First-principles data

1. wurtzite GaN [P63mc], interstitial Fe, charge +3, spin 5/2, about C3v symmetry, nucleus: Ga with 4 N at 1.84 to 2.15 Å and 1 Fe at 2.43 Å, 2.43 Å from the atom with the most spin, mean of 3 alike: DFT-HSE06 ⁶⁹Ga quadrupole coupling constant -54.1 MHz, EFG asymmetry parameter η 0.85, atomic spin population (Voronoi partitioning) -0.006 electrons, integrated s spin density inside the atomic PAW sphere -0.006 electrons, p-orbital spin population in the atom's PAW sphere -0.008 electrons, d-projected spin magnetization within the atom's PAW sphere 0.007 electrons